Simulation summary

[optB88-vdW//rev-vdW-DF2] dissociation of Si2H6* into SiH3SiH2* and H* on the Si-terminated C54 TiSi2(111) surface precovered with 8.8 Br atoms/nm², simulation cell of 1.36 nm² in the surface plane (remark: the same calculation in rev-vdW-DF2 missed its lab check on clean surfaces' barriers; the surface itself rearranges; the layer has a lower arrangement that the search missed; the search may have missed a lower arrangement of the layer; may include a further rebuilding of the surface; the layer is metastable): activation energy from the adsorbed reactant = 1.60 eV
[r2SCAN+rVV10//rev-vdW-DF2] dissociation of adsorbed cyclo[C(CH2CH3)(O)CHCHCHCHCH] into cyclo[C(CH2CH3)(O)CHCCHCHCH]* and H* on Ru(0001) (remark: the same calculation in rev-vdW-DF2 missed its lab check): activation energy from the adsorbed reactant = 0.86 eV
[optB88-vdW//rev-vdW-DF2] reaction Si(CH3)(N(C(CH3)(NCH3))(CH3))* → SiN(C(CH3)(NCH3))(CH3)* + CH3* on Cu(111) (remark: the same calculation in rev-vdW-DF2 missed its lab check): activation energy from the adsorbed reactant = 1.41 eV
[optB88-vdW//rev-vdW-DF2] *CH2CCH2 → *CH2CCH + *H on theta-CuAl2(001) (Al-terminated) (remark: the same calculation in rev-vdW-DF2 missed its lab check; the surface itself rearranges): activation energy from the adsorbed reactant = 1.29 eV, energy of the activated complex relative to the reactant in the gas phase = -0.91 eV
[optB88-vdW//rev-vdW-DF2] reaction Al(C2H5)(acac)* → Al(acac)* + C2H5* on Al-terminated RuAl(100), acac: acetylacetonate (remark: the same calculation in rev-vdW-DF2 missed its lab check): activation energy from the adsorbed reactant = 1.51 eV
[r2SCAN+rVV10//rev-vdW-DF2] dissociation of adsorbed NH2 into adsorbed NH and an adsorbed H atom on Si-terminated IrSi(011) (axes b < a < c) (remark: the same calculation in rev-vdW-DF2 missed its lab check): activation energy from the adsorbed reactant = 1.64 eV
[optB88-vdW//rev-vdW-DF2] reaction Ir(CH2CHCHCH2)(Cp)* → Ir(cyclo[CCHCHCHCH])(CH2CHCHCH2)* + H* on Ir(211) (remark: the same calculation in rev-vdW-DF2 missed its lab check; the barrier may be far too high, as the path may not begin at the reactant's lowest pose; DFT didn't follow the whole path): activation energy from the adsorbed reactant = 0.74 eV, energy of the activated complex relative to the reactant in the gas phase = -3.55 eV
[r2SCAN+rVV10//rev-vdW-DF2] elementary step *HCl → *Cl + *H on the Al-terminated (110) surface of Al3Ta (remark: the same calculation in rev-vdW-DF2 missed its lab check): activation energy from the adsorbed reactant = 0.16 eV, energy of the activated complex relative to the reactant in the gas phase = -0.12 eV
[r2SCAN+rVV10//rev-vdW-DF2] the reaction Mo(C6H6)* → Mo* + C6H6* on Mo(110) (remark: the same calculation in rev-vdW-DF2 missed its lab check): activation energy from the adsorbed reactant = 0.43 eV
[optB88-vdW//rev-vdW-DF2] dissociation step *SiF2CH3 → *CH3 + *SiF2 on the (110) facet of W (remark: the same calculation in rev-vdW-DF2 missed its lab check): activation energy from the adsorbed reactant = 0.73 eV
[optB88-vdW//rev-vdW-DF2] surface reaction SiH2I_ads → SiHI_ads + H_ads on tetragonal MoSi2(110) terminated by both Mo and Si atoms (remark: the same calculation in rev-vdW-DF2 missed its lab check): activation energy from the adsorbed reactant = 0.32 eV
[r2SCAN+rVV10//rev-vdW-DF2] the reaction CH3NH2* → CH3NH* + H* on Co(0001) (remark: the same calculation in rev-vdW-DF2 missed its lab check): activation energy from the adsorbed reactant = 1.13 eV, energy of the activated complex relative to the reactant in the gas phase = -0.04 eV
[optB88-vdW//rev-vdW-DF2] WOCl3(ads) → WOCl2(ads) + Cl(ads) on Si-terminated tetragonal WSi2(112) (remark: the same calculation in rev-vdW-DF2 missed its lab check; the surface itself rearranges): activation energy from the adsorbed reactant = 0.10 eV
[RPBE//rev-vdW-DF2] loss of one Cl atom from adsorbed AlH3Cl to the Al/Rh-terminated RhAl(110) surface, leaving AlH3* and Cl*: activation energy from the adsorbed reactant = 0.62 eV
[r2SCAN+rVV10//rev-vdW-DF2] dissociation of adsorbed TiCl3 into TiCl2* and Cl* on Al-terminated Al3Ti(110) (remark: the same calculation in rev-vdW-DF2 missed its lab check; may include the slab's own magnetism): activation energy from the adsorbed reactant = 0.37 eV
[RPBE//rev-vdW-DF2] elementary step *MoBr → *Mo + *Br on the Si-terminated (110) surface of Mo5Si3 (remark: the barrier may be too low, as DFT didn't follow the whole path): activation energy from the adsorbed reactant = 1.15 eV
[r2SCAN+rVV10//rev-vdW-DF2] dissociation of adsorbed CH2CH into adsorbed C2H2 and an adsorbed H atom on Si-terminated PtSi(011) (axes b < a < c) (remark: the same calculation in rev-vdW-DF2 missed its lab check): activation energy from the adsorbed reactant = 1.48 eV
[optB88-vdW//rev-vdW-DF2] surface reaction CH2CHC_ads → CH2_ads + CHC_ads at the Co/Si-terminated (100) surface of CoSi (remark: the same calculation in rev-vdW-DF2 missed its lab check): activation energy from the adsorbed reactant = 1.53 eV
[r2SCAN+rVV10//rev-vdW-DF2] dissociation of SiH2N(CH3)2* into SiHN(CH3)2* and H* on the Si-terminated TiSi(210) surface (lattice parameters b < c < a) (remark: the same calculation in rev-vdW-DF2 missed its lab check): activation energy from the adsorbed reactant = 0.34 eV
[RPBE//rev-vdW-DF2] elementary step *BN → *B + *N on the Al/Sc-terminated (111) surface of Al3Sc (remark: the surface itself rearranges): activation energy from the adsorbed reactant = 1.19 eV
[rev-vdW-DF2] the reaction Ni(iPr-dad)* → Ni* + iPr-dad* on Si-terminated NiSi2(111), iPr-dad: 1,4-diisopropyl-1,4-diazabutadiene (remark: this method missed its lab check; the saddle has no imaginary mode on a rigid slab; the barrier may be too low, as DFT didn't follow the whole path): activation energy from the adsorbed reactant = 0.65 eV
[RPBE//rev-vdW-DF2] the reaction Al(CH3CH(CH2)CH3)I* → Al(CH3CH(CH2)CH3)* + I* on Al-terminated γ-TiAl(110) (remark: the top lies below the separated reactants or products): activation energy from the adsorbed reactant = -0.02 eV
[RPBE//rev-vdW-DF2] the reaction Mo(cyclo[CCHCHCHCHCH])(C6H6)* → Mo(C6H6)* + cyclo[CCHCHCHCHCH]* on Mo/N-terminated β-Mo2N(001) (remark: a much lower path may exist): activation energy from the adsorbed reactant = 2.04 eV
[r2SCAN+rVV10//rev-vdW-DF2] loss of one H atom from adsorbed CH3CCHC to the Al/Ir-terminated IrAl(110) surface, leaving CH2CCHC* and H* (remark: the same calculation in rev-vdW-DF2 missed its lab check): activation energy from the adsorbed reactant = 0.62 eV
[r2SCAN+rVV10//rev-vdW-DF2] transfer of CH3CH(CH2)CH3 from adsorbed Al(CH3CH(CH2)CH3)(Me-amd) onto the Al/Ni-terminated NiAl(110) surface to leave adsorbed Al(Me-amd), Me-amd: N,N'-dimethylacetamidinate (remark: the same calculation in rev-vdW-DF2 missed its lab check): activation energy from the adsorbed reactant = 0.80 eV
[RPBE//rev-vdW-DF2] reaction Zn(C2H5)(hfac)* → Zn(hfac)* + C2H5* on Rh(111), hfac: hexafluoroacetylacetonate (remark: the reactant is unbound in this method, so this means little): activation energy from the adsorbed reactant = 0.13 eV
[RPBE//rev-vdW-DF2] the reaction Ta(NH2)F4* → TaF4* + NH2* on N-terminated ε-TaN(10-11) (remark: an earlier saddle may be higher): activation energy from the adsorbed reactant = 0.73 eV
[rev-vdW-DF2] surface reaction Al(CH3)2Cl_ads → Al(CH3)Cl_ads + CH3_ads at the Al/Co-terminated (110) surface of CoAl (remark: this method missed its lab check; it probably has a faster way to split): activation energy from the adsorbed reactant = 0.22 eV, energy of the activated complex relative to the reactant in the gas phase = -1.34 eV
[RPBE//rev-vdW-DF2] the reaction CHCHCHCHCH* → CHCHCHCCH* + H* on Si-terminated TaSi2(10-12) (remark: the surface itself rearranges): activation energy from the adsorbed reactant = 0.87 eV
[RPBE//rev-vdW-DF2] elementary step cyclo[CH(SiH)CHCHCHCH]* ⟶ cyclo[CH(Si)CHCHCHCH]* + H* on the Ru/Si-terminated (110) facet of RuSi in the CsCl structure: activation energy from the adsorbed reactant = 0.80 eV